| Formula | Space group | Case | Method | Remark | Result |
|---|---|---|---|---|---|
| In3NSb2 | Immm, No. 71 | - | DFT (LDA) | doubtful: it includes the strain energy of another functional's geometry | energy of formation 0.06 eV/atom |
| Ni3Si | Pm-3m, No. 221 | - | DFT-r2SCAN | - | volume 10.4 Å³/atom |
| Rb2ScAgBr6 | Fm-3m | +4.5% biaxial strain in the (111) plane, other dimensions held | PET-OMat-S (machine-learned potential) | - | energy relative to the unstrained cell 17.87 meV/atom; mean in-plane stress, positive in tension 1.648 GPa |
| ZnMg3O4 | Pm-3m, No. 221 | uniaxial [110] strain of +1%, laterally clamped | WC | - | calculated smallest direct gap 2.982 eV |